Calculated properties

We ran r2SCAN+DMFT at 600 K, paramagnetic, with an assumed rate for phonons on orthorhombic TiRu3O8 in Immm, No. 71 and found that its resistivity at 600 K by DMFT is 255 μΩ cm.
When tetragonal SrThOs2Ir2Si4 in P-4m2, No. 115 is calculated with r2SCAN, the net magnetic moment is 0.00 μB per atom.
When orthorhombic LaOI in Imm2, No. 44 is calculated with r2SCAN+rVV10, the formation energy is -3.07 eV per atom.
When the (010) face of brownmillerite Sr2Fe2O5 in Ima2, No. 46 is calculated with r2SCAN (remark: perhaps lowered by a distortion), the surface energy is 1.15 J/m².
When Nb2Se9 in P-1 is calculated with r2SCAN+rVV10, the formation energy is -0.59 eV per atom.
When orthorhombic BaIn2Bi in Cmcm, No. 63 is calculated with r2SCAN+rVV10, from the Fermi surface, the mean plasma frequency is 4.56 eV.
We ran r2SCAN on cubic Ba3Bi4O12 in Im-3m, No. 229 and found that its contrast of the reflectance between polarisations at 633 nm is 0 points, its mean ε2 of the transitions between bands from 800 to 2500 nm is 4.1, its mean absorption of a small sphere in water from 700 to 1350 nm is 32.1 μm² per μm³ and its mean absorption of a small sphere in water from 400 to 700 nm is 9.9 μm² per μm³.
We ran r2SCAN on the (001) surface of CsGaSCl2 in Pnma and found that its surface energy is 0.09 J/m².
We ran r2SCAN on the (201) surface of Ti2SnO6 in C2/m and found that its ionization potential is 7.98 eV.
We ran linear response in r2SCAN on cubic Zr4N3H in Pm-3m, No. 221 and found that its electron-phonon coupling λ is 0.80.
When monoclinic Cu3GeO4 in C2/m, No. 12 is calculated with r2SCAN+U, the volume is 11.2 Å³ per atom.
When hexagonal CaTh2Ni2 in P-6m2, No. 187 is calculated with r2SCAN, the largest atomic moment is 0.16 μB, the magnetisation is 0.04 T, the size of the spin polarisation at Fermi level is 31 % and the lead of parallel spins over the best other order is 38 meV per magnetic atom.
We ran r2SCAN+rVV10 on monoclinic Bi9Te in C2/m, No. 12 (spin polarisation off) and found that its formation energy is -0.02 eV per atom.
We ran Meep, on r2SCAN with the gap of HSE06 on KAg2PS4 in I-42m (gap: HSE06, wavelength: 193, period: 100, width: 30, height: 150) and found that its wire-grid extinction ratio at 193 nm is 32.6 dB and its wire-grid transmittance at 193 nm is 27 %.
When cubic Sr2AuSb in Fm-3m, No. 225 is calculated with r2SCAN, the volume is 30.7 Å³ per atom.
When the (0001) face of trigonal TiTeS in P3m1, No. 156 is calculated with r2SCAN+rVV10, the surface energy is 0.18 J/m².
When the (102) surface of ZnGa2SnN4 in P-42m is calculated with r2SCAN, the surface energy is 2.38 J/m².
We ran HSE06 on tetragonal Mg2CuAgSb2 in I-4c2, No. 120 and found that its computed least direct gap is 0.63 eV.
We ran r2SCAN, of the electrons alone, at long wavelengths on YTiTaO6 in Pna21 and found that its birefringence is 0.133 and its refractive index is 2.266.
We ran HSE06 on hexagonal Hf2TiO3 in P-62m, No. 189 and found that its net magnetic moment is 0.00 μB per atom.
When tetragonal BaLa2N6 in I4/mmm, No. 139 is calculated with r2SCAN, the formation energy is -0.83 eV per atom.
We ran r2SCAN on YFe3IrAs12 in R-3 (temperature: 300) and found that its lattice thermal conductivity in its best direction at 300 K by the Boltzmann equation in r2SCAN is 1.65 W/(m K), its mean lattice thermal conductivity with one isotope of each element at 300 K by the Boltzmann equation in r2SCAN is 1.52 W/(m K), its share of the heat-carrying phonons' scattering that is by four-phonon collisions at 300 K by the Boltzmann equation in r2SCAN is 21.0 %, its free path beyond which half of the heat is carried at 300 K by the Boltzmann equation in r2SCAN is 3.3 nm, its lattice thermal conductivity along a at 300 K by the Boltzmann equation in r2SCAN is 1.45 W/(m K) and its lattice thermal conductivity along b at 300 K by the Boltzmann equation in r2SCAN is 1.45 W/(m K).
When the (112) face of monoclinic Cs3Ag2 in C2/m, No. 12 is calculated with PBEsol, the surface energy is 0.16 J/m².
We ran r2SCAN+U, with HSE06's ε∞ on orthorhombic Na2NiTiO4 in Pbcm, No. 57 and found that its static dielectric constant is 16.8.
When trigonal FeCu3Al6 in P-3m1, No. 164 is calculated with r2SCAN, the formation energy is -0.25 eV per atom.
We ran r2SCAN+rVV10 on tetragonal Sr15LaBi12Br4 in I4/mmm, No. 139 and found that its volume is 37.6 Å³ per atom.
We ran DD-RSH-CAM with spin-orbit coupling on Ac2Ge2O7 in P21/c and found that its computed band gap is 7.31 eV.
We ran r2SCAN on the (116) surface of PdCu3Be4 in I4/mmm and found that its surface energy is 1.99 J/m².
When the (10-12) face of trigonal Ba4Pb3Ti4Nb4O24 in P-3m1, No. 164 is calculated with r2SCAN, the surface energy is 1.02 J/m².
When monoclinic TaMoO4 in P2/c, No. 13 is calculated with r2SCAN+U, the net magnetic moment is 0.00 μB per atom.
We ran strained cells' stresses (r2SCAN+rVV10) on monoclinic NaSb5Te8 in P2/m, No. 10 (temperature: 600, bands: hse06, carriers: holes, doping: 19) and found that its longitudinal modulus, as AMSET was given it is 50 GPa.
When sodalite-type Mg4P6N12S is calculated with HSE06, the computed least direct gap is 6.47 eV.